{"compound": "Mn2Hg15O3", "space_group": "C2/m, #12", "method": "DFT (r2SCAN)", "net magnetic moment μ [μB/atom]": 0.00}